Q: What does DFT-r2SCAN give for P replacing Al (P_Al) in w-aluminium nitride (total magnetization (μB): 1 for q = +1, 0 for q = 0, metastable minimum for q = 0) (remark: one charge is never the lowest (negative U); the carrier changes its orbital on the way; one vibration describes it poorly; such barriers missed their lab check, and real ones can be far lower)?
A: The Marcus capture barrier (electron capture at charge +1) is 0.00 eV and the Marcus capture barrier (hole capture at charge 0) is 0.10 eV.

Q: What does DD-r2SCAN give for a Se substitutional (Se_C) in diamond (carbon) (spin magnetic moments of 1 and 0 μB in charge states +1 and 0, respectively) (remark: such barriers missed their lab check, and real ones can be far lower)?
A: The Marcus capture barrier (electron capture at charge +1) is 0.74 eV.

Task: estimate the HISS result for Ga on Sb's site in zinc-blende GaSb (F-43m) (net spin 1 μB at charge -1 and 0 μB at charge -2) (remark: from an extrapolated curve; such barriers missed their lab check, and real ones can be far lower).
Answer: Marcus capture barrier (electron capture at charge -1) 0.73 eV, classical capture barrier from the configuration-coordinate curves (hole capture at charge -2) 0.11 eV and Marcus capture barrier (hole capture at charge -2) 0.04 eV

Task: estimate the DD-r2SCAN result for the Zr–vacancy complex (Zr_Ga–V_O) in monoclinic gallia (occupying the Ga(6 O, mean 2.00 Å) and O(4 Ga, mean 2.01 Å) sites, net magnetization 1 μB in charge state +2 and 0 μB in charge state +1, metastable configuration in charge states +2 and +1) (remark: one charge is never the lowest (negative U); the pair isn't bound at some charges; such barriers missed their lab check, and real ones can be far lower).
Answer: Marcus capture barrier (electron capture at charge +2) 0.25 eV